Computed values

With harmonic transition-state theory on RPBE//rev-vdW-DF2, we obtain for the reaction CCHCHC* + O* → CCHCC* + OH* on the W(110) surface a log10(kf/s⁻¹) at 200 °C, per site at unit coverages of -11.2, a log10(kf/s⁻¹) at 300 °C, per site at unit coverages of -6.9, a log10(kf/s⁻¹) at 400 °C, per site at unit coverages of -3.9 and a lg(k_rev/s⁻¹) at 300 °C, site-normalised, unit coverages of 4.4. Calculations on the reaction SiHF3* → SiF3* + H* on Ru(0001) with harmonic transition-state theory on rev-vdW-DF2 (remark: this method missed its lab check on barriers; it probably has a faster way to split; no saddle was found on the path) yield a log₁₀ of the forward rate constant kf (s⁻¹) at 200 °C of 12.0, a log₁₀ of the forward rate constant kf (s⁻¹) at 300 °C of 12.3, a log₁₀ of the forward rate constant kf (s⁻¹) at 400 °C of 12.4, a lg(k_rev/s⁻¹) at 300 °C, site-normalised, unit coverages of 0.3 and a log10 γ at 300 °C, γ = reaction probability per gas-surface collision of -1.3. With harmonic transition-state theory on optB88-vdW//rev-vdW-DF2, we obtain for MoOF* → MoF* + O* on Mo(110) precovered with 8.9 C/nm² (1.12 nm² of surface per periodic cell) (remark: the same calculation in rev-vdW-DF2 missed its lab check on clean surfaces' barriers; the surface itself rearranges; the layer rearranges into a higher form than its reference, and a lower one may exist; an adsorbed state may be short-lived; the layer has a lower arrangement that the search missed; may include a further rebuilding of the surface) a log₁₀ of the forward rate constant kf (s⁻¹) at 200 °C of 11.3, a log₁₀ of the forward rate constant kf (s⁻¹) at 300 °C of 11.6 and a log₁₀ of the forward rate constant kf (s⁻¹) at 400 °C of 11.8. Calculations on the reaction CH2C* → CH2* + C* on Ni/Si-terminated NiSi(010) (axes b < a < c) with harmonic transition-state theory on optB88-vdW//rev-vdW-DF2 (remark: the same calculation in rev-vdW-DF2 missed its lab check on barriers) yield a log₁₀ of the forward rate constant kf (s⁻¹) at 200 °C of -6.0, a log₁₀ of the forward rate constant kf (s⁻¹) at 300 °C of -2.6, a log₁₀ of the forward rate constant kf (s⁻¹) at 400 °C of -0.3 and a lg(k_rev/s⁻¹) at 300 °C, site-normalised, unit coverages of -0.6. Calculations on the reaction CH2CHO* → CH2CO* + H* on Cu(111) with harmonic transition-state theory on rev-vdW-DF2 (remark: this method missed its lab check on barriers) yield a log₁₀ of the forward rate constant kf (s⁻¹) at 200 °C of 4.3, a log₁₀ of the forward rate constant kf (s⁻¹) at 300 °C of 6.0, a log₁₀ of the forward rate constant kf (s⁻¹) at 400 °C of 7.3 and a lg(k_rev/s⁻¹) at 300 °C, site-normalised, unit coverages of 9.5. Calculations on scission of CH2NH2* into CH2NH* and H* on the (011) face of IrSi terminated by Si (axes b < a < c) with harmonic transition-state theory on rev-vdW-DF2 (remark: this method missed its lab check on barriers) yield a log₁₀ of the forward rate constant kf (s⁻¹) at 200 °C of 5.0, a log₁₀ of the forward rate constant kf (s⁻¹) at 300 °C of 6.4, a log₁₀ of the forward rate constant kf (s⁻¹) at 400 °C of 7.4 and a lg(k_rev/s⁻¹) at 300 °C, site-normalised, unit coverages of 6.3. With harmonic transition-state theory on optB88-vdW//rev-vdW-DF2, we obtain for the surface reaction Si(CH3)3(OC(CH3)(CHC(CH3)(O)))(ads) → acac(ads) + Si(CH3)3(ads) on Ir(111) (acac: acetylacetonate) (remark: the same calculation in rev-vdW-DF2 missed its lab check on barriers) a log₁₀ of the forward rate constant kf (s⁻¹) at 200 °C of -1.1, a log₁₀ of the forward rate constant kf (s⁻¹) at 300 °C of 1.4, a log₁₀ of the forward rate constant kf (s⁻¹) at 400 °C of 3.1, a lg(k_rev/s⁻¹) at 300 °C, site-normalised, unit coverages of 1.1 and a log10 γ at 300 °C, γ = reaction probability per gas-surface collision of -0.4. Calculations on the reaction Al(dmap)(CH3)* → Al(dmap)* + CH3* on Ni(111) (dmap: 1-dimethylamino-2-propoxide) with harmonic transition-state theory on optB88-vdW//rev-vdW-DF2 (remark: the same calculation in rev-vdW-DF2 missed its lab check on barriers) yield a log₁₀ of the forward rate constant kf (s⁻¹) at 200 °C of 8.3, a log₁₀ of the forward rate constant kf (s⁻¹) at 300 °C of 9.0, a log₁₀ of the forward rate constant kf (s⁻¹) at 400 °C of 9.6 and a lg(k_rev/s⁻¹) at 300 °C, site-normalised, unit coverages of 7.7. With harmonic transition-state theory on optB88-vdW//rev-vdW-DF2, we obtain for dissociation of adsorbed cyclo[CH(O)CHCHCHCH] into cyclo[CCH(O)CHCHCH]* and H* on Rh(211) (remark: the same calculation in rev-vdW-DF2 missed its lab check on barriers) a log₁₀ of the forward rate constant kf (s⁻¹) at 200 °C of 6.1, a log₁₀ of the forward rate constant kf (s⁻¹) at 300 °C of 7.3, a log₁₀ of the forward rate constant kf (s⁻¹) at 400 °C of 8.2 and a lg(k_rev/s⁻¹) at 300 °C, site-normalised, unit coverages of 7.5. Calculations on *SiClF → *SiCl + *F on the Si/Ti-terminated Ti5Si3(0001) facet with harmonic transition-state theory on optB88-vdW//rev-vdW-DF2 (remark: the same calculation in rev-vdW-DF2 missed its lab check on barriers; the program warned about an electronic state; the barrier may be too low, as DFT didn't follow the whole path) yield a log₁₀ of the forward rate constant kf (s⁻¹) at 200 °C of 9.4, a log₁₀ of the forward rate constant kf (s⁻¹) at 300 °C of 10.0, a log₁₀ of the forward rate constant kf (s⁻¹) at 400 °C of 10.5 and a lg(k_rev/s⁻¹) at 300 °C, site-normalised, unit coverages of 4.0. With harmonic transition-state theory on rev-vdW-DF2, we obtain for the reaction AlH3Br* → AlH2Br* + H* on Al-terminated Al3Ti(110) (remark: this method missed its lab check on barriers) a log₁₀ of the forward rate constant kf (s⁻¹) at 200 °C of 12.6, a log₁₀ of the forward rate constant kf (s⁻¹) at 300 °C of 12.7, a log₁₀ of the forward rate constant kf (s⁻¹) at 400 °C of 12.9 and a lg(k_rev/s⁻¹) at 300 °C, site-normalised, unit coverages of 12.1. Calculations on the surface reaction CH3C(CH)(CH3)N(a) → CH3C(CH)CH3(a) + N(a) on the Si termination of hexagonal MoSi2(10-11) with harmonic transition-state theory on optB88-vdW//rev-vdW-DF2 (remark: the same calculation in rev-vdW-DF2 missed its lab check on barriers) yield a log₁₀ of the forward rate constant kf (s⁻¹) at 200 °C of 5.9, a log₁₀ of the forward rate constant kf (s⁻¹) at 300 °C of 7.3, a log₁₀ of the forward rate constant kf (s⁻¹) at 400 °C of 8.3 and a lg(k_rev/s⁻¹) at 300 °C, site-normalised, unit coverages of 8.6. Calculations on the reaction Ru(tmm)(CO)2* → Ru(CO)2* + tmm* on Ru/Si-terminated CsCl-type RuSi(110) (tmm: trimethylenemethane) with harmonic transition-state theory on optB88-vdW//rev-vdW-DF2 (remark: the same calculation in rev-vdW-DF2 missed its lab check on barriers; close to its periodic image, so may depend on the cell's size) yield a log₁₀ of the forward rate constant kf (s⁻¹) at 200 °C of 1.3, a log₁₀ of the forward rate constant kf (s⁻¹) at 300 °C of 3.4, a log₁₀ of the forward rate constant kf (s⁻¹) at 400 °C of 4.9 and a lg(k_rev/s⁻¹) at 300 °C, site-normalised, unit coverages of 4.0. Calculations on the reaction HCl* → Cl* + H* on Al/Ni-terminated NiAl(110) precovered with 8.5 Cl per nm² (0.94 nm² cell) with harmonic transition-state theory on rev-vdW-DF2 (remark: this method missed its lab check on clean surfaces' barriers; the barrier may be too high, as the path starts above the reactants' lowest state) yield a log₁₀ of the forward rate constant kf (s⁻¹) at 200 °C of 0.6, a log₁₀ of the forward rate constant kf (s⁻¹) at 300 °C of 2.4, a log₁₀ of the forward rate constant kf (s⁻¹) at 400 °C of 3.7, a lg(k_rev/s⁻¹) at 300 °C, site-normalised, unit coverages of 6.6 and a decadic logarithm of the reactive sticking coefficient at 300 °C in the absence of blocking by the layer of -10.3. Calculations on the reaction C2H5* → C2H4* + H* on Si-terminated TaSi2(10-12) with harmonic transition-state theory on optB88-vdW//rev-vdW-DF2 (remark: the same calculation in rev-vdW-DF2 missed its lab check on barriers) yield a log₁₀ of the forward rate constant kf (s⁻¹) at 200 °C of 1.2, a log₁₀ of the forward rate constant kf (s⁻¹) at 300 °C of 3.2, a log₁₀ of the forward rate constant kf (s⁻¹) at 400 °C of 4.6 and a lg(k_rev/s⁻¹) at 300 °C, site-normalised, unit coverages of 6.1. With harmonic transition-state theory on rev-vdW-DF2, we obtain for the reaction NbHCp2* → NbCp2* + H* on Si-terminated NbSi2(10-12) (remark: this method missed its lab check on barriers; the surface itself rearranges; the barrier may be far too high, as the path may not begin at the reactant's lowest pose) a log₁₀ of the forward rate constant kf (s⁻¹) at 200 °C of 4.1, a log₁₀ of the forward rate constant kf (s⁻¹) at 300 °C of 5.7, a log₁₀ of the forward rate constant kf (s⁻¹) at 400 °C of 6.8 and a lg(k_rev/s⁻¹) at 300 °C, site-normalised, unit coverages of 5.2.